According to HSE, a Si dopant on a La site next to an O vacancy in hexagonal lanthanum sesquioxide (space group P-3m1) (charge 0, spin 1/2, on the O site with 4 La at a mean 2.39 Å, about Cs symmetry, nucleus: La with 7 O at 2.36 to 2.77 Å, 3.99 Å from the atom with the most spin, mean of 2 alike) (remark: hardly checked against measurements for such a metal; this charge is never the stable one; the orbital term is left out, and may be large; the isotropic part lacks core polarization) has an A_iso(¹³⁹La) of 6.81 MHz and an axial component T of the ¹³⁹La A-tensor (A∥ = a_iso + 2T) of 0.24 MHz.